Simulation summary

* 4H-SiC [P63mc], As on Si's site next to a vacancy of C, on the hexagonal site of C and the hexagonal site of Si, net spin 1 μB at charge +2 and 0 μB at charge +1: HSE06 hybrid DFT mass-weighted atomic displacement between the relaxed +2 and +1 charge states 1.44 amu^½ Å, maximum displacement of any atom between the q = +2 and q = +1 geometries 0.14 Å
* beta-silicon nitride, interstitial Ag, total magnetic moment 1 μB for q = -2 and 0 μB for q = -3: HISS (remark: one charge is never the lowest (negative U)) mass-weighted atomic displacement between the relaxed -2 and -3 charge states 1.26 amu^½ Å, maximum displacement of any atom between the q = -2 and q = -3 geometries 0.11 Å
* IGZO (InGaZnO4) [P2/m], substitutional Ir impurity at the Ga site, ordered cation arrangement, net magnetization 1 μB (q = +3), 0 μB (q = +2): HSE06 hybrid DFT mass-weighted atomic displacement between the relaxed +3 and +2 charge states 2.06 amu^½ Å, maximum displacement of any atom between the q = +3 and q = +2 geometries 0.08 Å
* alpha-quartz silicon dioxide, substitutional F impurity at the O site, total magnetic moment 0 μB for q = +1 and 1 μB for q = 0: DD-r2SCAN (remark: one charge is never the lowest (negative U)) mass-weighted atomic displacement between the relaxed +1 and 0 charge states 6.08 amu^½ Å, maximum displacement of any atom between the q = +1 and q = 0 geometries 0.92 Å
* monoclinic zirconium oxide [P21/c], substitutional Ru impurity at the Zr site, M_tot = 1 μ_B at q = -3, M_tot = 0 μ_B at q = -4, metastable state at q = -3: r2SCAN meta-GGA (remark: one charge is never the lowest (negative U)) mass-weighted atomic displacement between the relaxed -3 and -4 charge states 7.73 amu^½ Å, maximum displacement of any atom between the q = -3 and q = -4 geometries 0.95 Å
* ferroelectric orthorhombic hafnium dioxide, substitutional Ta impurity at the Hf site, M_tot = 1 μ_B at q = -2, M_tot = 0 μ_B at q = -3, metastable state at q = -3: DD-r2SCAN (remark: one charge is never the lowest (negative U)) mass-weighted atomic displacement between the relaxed -2 and -3 charge states 9.05 amu^½ Å, maximum displacement of any atom between the q = -2 and q = -3 geometries 0.52 Å
* diamond cubic silicon [Fd-3m], Se-vacancy complex, total magnetic moment 1 μB for q = +1 and 2 μB for q = 0: r2SCAN meta-GGA (remark: the spin is unsure) mass-weighted atomic displacement between the relaxed +1 and 0 charge states 3.10 amu^½ Å, maximum displacement of any atom between the q = +1 and q = 0 geometries 0.25 Å
* diamond-cubic Ge [Fd-3m], Bi on Ge's site next to a vacancy of Ge, net spin 1 μB at charge -2 and 0 μB at charge -3: r2SCAN meta-GGA (remark: depends on the cell's size; one charge would lose its carrier to a band) mass-weighted atomic displacement between the relaxed -2 and -3 charge states 1.22 amu^½ Å, maximum displacement of any atom between the q = -2 and q = -3 geometries 0.05 Å
* wurtzite aluminum nitride, vacancy on the N sublattice, total magnetic moment 1 μB for q = 0 and 0 μB for q = -1: r2SCAN meta-GGA (remark: the spin is unsure) mass-weighted atomic displacement between the relaxed 0 and -1 charge states 1.48 amu^½ Å, maximum displacement of any atom between the q = 0 and q = -1 geometries 0.11 Å
* oxygen vacancy near the Al2O3/GaN(0001) interface, 2.9 Å into amorphous Al2O3 from interface 2 (N face, (000-1), of GaN), site bonded to 3 Al: HSE06 hybrid DFT (remark: one site in one model; a metastable level; includes a wider rearrangement of the stack; a lower structure may be missing; this method missed its lab check; includes rebonding) ΔQ between the relaxed geometries of charge states +2 and +1 16.8 amu^½ Å
* Zn on Al's site near the interface of amorphous Al2O3 on amorphous InGaZn4O7, 5.2 Å into the amorphous Al2O3 from interface 1, at a site bonded to 4 O: HSE06 hybrid DFT (remark: one site in one model; a metastable level; this method missed its lab check; includes rebonding) ΔQ between the relaxed geometries of charge states +1 and 0 5.7 amu^½ Å
* α-Al2O3 [R-3c], P on Al's site, net spin 0 μB at charge +2 and 1 μB at charge +1: HSE06 hybrid DFT (remark: one charge is never the lowest (negative U)) mass-weighted atomic displacement between the relaxed +2 and +1 charge states 3.12 amu^½ Å, maximum displacement of any atom between the q = +2 and q = +1 geometries 0.33 Å